Simulation summary

## Sn$_3$NbTa$_2$Se$_6$ [P$\bar{6}$2m]
LAK results
remark: doubtful: it includes the strain energy of another functional's geometry
energy of mixing ΔE$_{mix}$ (reference states: TaSnSe$_2$ and NbSnSe$_2$, both in space group P$\bar{6}$m2): -1.911 meV atom⁻¹